Simulation summary

compound & symmetry & system & method & WF [eV] & observed \\
\hline
(11$\bar{2}$0)-oriented theta-TaN surface & No. 187 & 4.4 Å thick film & DFT (PBEsol) & 4.2 & TaN (phase not stated): work function = 4.3 eV (film, approximate, gate metal) \\